| Formula | Case | Method | Remark | Result |
|---|---|---|---|---|
| clean (0001) surface of ruthenium | reaction [C9H15N2]* + HfCl4 → Cl* + [C9H15N2]HfCl3* at a full inhibitor layer of 1,3-diisopropylimidazol-2-ylidene (bound by IiPr → C9H15N2* + ½ H2; 1.9 per nm²), 1.57 nm² cell, gas at 10 Pa | transition-state theory on rev-vdW-DF2//r²SCAN+rVV10 | not checked against measurements; with estimated vibrations | log10 of the site-normalized net reaction rate in s⁻¹ at 150 °C, with competing channels neglected -21.3; log10 of the site-normalized net reaction rate in s⁻¹ at 250 °C, with competing channels neglected -17.4; log10 of the site-normalized net reaction rate in s⁻¹ at 350 °C, with competing channels neglected -14.9 |
| amorphous HfO2 with 6.7×10¹⁴ OH/cm² | reaction O-[C2H6ClSi]* + HfCl4 → O-HfCl3* + [C2H6ClSi]Cl at a full inhibitor layer of dichlorodimethylsilane (bound by SiMe2Cl2 + H* → SiC2H6Cl* + HCl; 3.3 per nm²), 1.19 nm² cell, gas at 10 Pa | transition-state theory on HSE06-D3(BJ)//r²SCAN+rVV10 | not checked against measurements; from a constrained structure, not a true saddle; one patch of a glass that a learned potential made; with estimated vibrations | log10 of the site-normalized net reaction rate in s⁻¹ at 150 °C, with competing channels neglected -20.5; log10 of the site-normalized net reaction rate in s⁻¹ at 250 °C, with competing channels neglected -16.8; log10 of the site-normalized net reaction rate in s⁻¹ at 350 °C, with competing channels neglected -14.3 |
| bare TiN(100) | reaction MoO2Cl2 → MoO2Cl* + Cl* at a full inhibitor layer of benzaldehyde (bound by benzaldehyde → benzaldehyde*; 2.2 per nm²), less one molecule per cell,, 1.78 nm² cell, gas at 10 Pa | transition-state theory on rev-vdW-DF2//r²SCAN+rVV10 | not checked against measurements; the product can fall back, so it assumes a further step that takes 1 s; with estimated vibrations | log10 of the site-normalized net reaction rate in s⁻¹ at 250 °C, with competing channels neglected -7.6; log10 of the site-normalized net reaction rate in s⁻¹ at 400 °C, with competing channels neglected -5.7; log10 of the site-normalized net reaction rate in s⁻¹ at 550 °C, with competing channels neglected -4.4 |
| clean (110) surface of tungsten | reaction MoO2Cl2 → MoO2Cl* + Cl* at a full inhibitor layer of butanethiol (bound by BuSH → C4H9S* + ½ H2; 6.1 per nm²), less one molecule per cell,, 1.48 nm² cell, gas at 10 Pa | transition-state theory on rev-vdW-DF2//r²SCAN+rVV10 | not checked against measurements; from a constrained structure, not a true saddle; the adsorbed precursor is ionized, so this holds only at about one per cell; the inhibitors move aside, over an unknown barrier; the reference layer relaxed to a lower form; the top may be a constrained point on the way into the layer; with estimated vibrations | log10 of the site-normalized net reaction rate in s⁻¹ at 250 °C, with competing channels neglected 3.9; log10 of the site-normalized net reaction rate in s⁻¹ at 400 °C, with competing channels neglected 3.1; log10 of the site-normalized net reaction rate in s⁻¹ at 550 °C, with competing channels neglected 2.5 |
| methylated amorphous SiO2 with 2.8 × 10¹⁴ Si-CH3/cm² and 1.4 × 10¹⁴ OH/cm² (SiOCH model) | reaction O-H* + Ir(MeCp)(chd) → O-Ir(MeCp)(chd·H)* (Ir(MeCp)(chd) = (1,3-cyclohexadiene)(methylcyclopentadienyl)iridium), 1.45 nm² cell, gas at 10 Pa | transition-state theory on HSE06-D3(BJ)//r²SCAN+rVV10 | r2SCAN+rVV10 missed its lab check on sticking probabilities; one patch of a glass that a learned potential made; the product can fall back, so it assumes a further step that takes 1 s; the slab may have a lower form | log10 of the site-normalized net reaction rate in s⁻¹ at 150 °C, with competing channels neglected -10.8; log10 of the site-normalized net reaction rate in s⁻¹ at 250 °C, with competing channels neglected -11.4; log10 of the site-normalized net reaction rate in s⁻¹ at 350 °C, with competing channels neglected -12.1; log10 of the site-normalized net reaction rate in s⁻¹ at 450 °C, with competing channels neglected -12.6 |
| clean (100) surface of copper | reaction MoCl5 → MoCl5* (between the inhibitors) at a full inhibitor layer of butanethiol (bound by BuSH → C4H9S* + ½ H2; 5.9 per nm²), less one molecule per cell,, 1.01 nm² cell, gas at 10 Pa | transition-state theory on rev-vdW-DF2//r²SCAN+rVV10 | not checked against measurements; from a constrained structure, not a true saddle; the adsorbed precursor is ionized, so this holds only at about one per cell; the inhibitors move aside, over an unknown barrier; the product can fall back, so it assumes a further step that takes 1 s; the reference layer relaxed to a lower form; the top may be a constrained point on the way into the layer; with estimated vibrations | log10 of the site-normalized net reaction rate in s⁻¹ at 250 °C, with competing channels neglected 1.5; log10 of the site-normalized net reaction rate in s⁻¹ at 400 °C, with competing channels neglected -1.3; log10 of the site-normalized net reaction rate in s⁻¹ at 550 °C, with competing channels neglected -3.4 |